Computed values

PET-MAD-S 1.6 (machine-learned potential) gives P substituting for Se (next to 1 Nb and 2 Ti) in a sheet of Nb2TiSe6 (1 in 18) a substitution energy E_sub of 1.21 eV.

DFT (r2SCAN) predicts that a Se_As center (next to 4 In) in In7GaP4As4 in Pmm2, #25 (1 in 8) has a computed largest E_g near the Fermi energy of 0.521 eV and a computed E_gap (HOMO-LUMO) of 0.000 eV.

DFT (PBEsol) predicts that a Bi_Si center (site 1 of 4) in WMoSi4C6 in P3m1, #156 (1 in 16) has a substitution energy E_sub of 4.65 eV.

MS-PBEl gives ScPd5Te in P4/mmm, #123 a mean density of states in a window of roughly ±0.4 eV centred on E_F of 0.371 states/eV per atom.